First-principles data

We ran PBE0-D3(BJ) on the gas-phase reaction Ag(hfac)(PF3) → Ag(hfac) + PF3 (hfac: hexafluoroacetylacetonato) and found that its Ag-P distance to the leaving ligand in the reactant is 2.264 Å, its total Wiberg-Mayer bond order to the leaving ligand is 0.57, its relaxed force constant of the bond that breaks is 138 N/m, its Bader charge on the leaving ligand in the reactant is 0.17 e and its electronic dissociation energy to unrelaxed fragments is 120 kJ/mol.